1. C2AsPTe, two-dimensional structure: LDA mean density of states in a window of roughly ±0.4 eV centred on E_F 0.231 states/eV per atom
2. KCo2In9 (P6/mmm, #191): GGA-PBEsol mean density of states in a window of roughly ±0.4 eV centred on E_F 0.317 states/eV per atom
3. HfMoN2 (P-6m2, #187): rSCAN mean density of states in a window of roughly ±0.4 eV centred on E_F 0.506 states/eV per atom
4. HfTi2NbN4 (P3m1, #156): GGA-PBEsol mean density of states in a window of roughly ±0.4 eV centred on E_F 0.398 states/eV per atom
5. Li3TlTe3 (Pm-3m, #221): revPBE mean density of states in a window of roughly ±0.4 eV centred on E_F 0.415 states/eV per atom
6. In2Al2N3P (Pmm2, #25), Ge replacing N (site 1 of 3), x_Ge = 8.33%: GGA-PBEsol mean density of states in a window of roughly ±0.4 eV centred on E_F 0.117 states/eV per atom
7. SrCa6Pb (P4/mmm, #123): GGA-PBEsol mean density of states in a window of roughly ±0.4 eV centred on E_F 0.890 states/eV per atom
8. TiHfCN (R3m, #160), Zr replacing Hf, substitution level 1/7: GGA-PBEsol mean density of states in a window of roughly ±0.4 eV centred on E_F 0.289 states/eV per atom
9. Ru11Rh (Amm2, #38), neutral Ru vacancy (site 7 of 8), 36 atoms per supercell: GGA-PBEsol mean density of states in a window of roughly ±0.4 eV centred on E_F 0.875 states/eV per atom
10. Ga13Ge2 (R-3m, #166): WC (remark: doubtful) mean density of states in a window of roughly ±0.4 eV centred on E_F 0.255 states/eV per atom
11. Ti3W2Al11 (P4mm, #99), Sn replacing Al (site 1 of 7), x_Sn = 4.55%: GGA-PBE mean density of states in a window of roughly ±0.4 eV centred on E_F 0.431 states/eV per atom
12. Pt3S2Se4 (P-3m1, #164), neutral antisite Se on the Pt sublattice (next to 3 S and 3 Se), 36 atoms per supercell: optB88-vdW (remark: doubtful: the average over energy may be far from the value at the Fermi level itself, and can even change the other way) mean density of states in a window of roughly ±0.4 eV centred on E_F 0.223 states/eV per atom